First-principles data

Q: What does HSE06 give for NpLiCsBr6 [#163]?
A: The calculated band gap is 3.24 eV.

Q: What does HSE06 give for CoK3O2 [#62]?
A: The calculated band gap is 2.92 eV.

Task: estimate the HSE06 result for ZrO2 [P4/nbm].
Answer: calculated band gap 5.69 eV
In experiments on ZrO2 (phase not stated), the band gap is 5.8 eV.

Task: estimate the r²SCAN+rVV10 result for U2Tl3RbS6 [#12].
Answer: calculated band gap 0.37 eV

Task: estimate the HSE06 result for SnMgF4 [#36].
Answer: calculated band gap 5.62 eV

Task: estimate the r2SCAN result for SrCa2SnH2 [Cmcm].
Answer: calculated band gap 0.32 eV

Task: estimate the r²SCAN+rVV10 result for PuLiKBr5 [#15].
Answer: calculated band gap 1.03 eV

Q: What does HSE06 give for C15H18O3 [#5]?
A: The calculated band gap is 3.06 eV.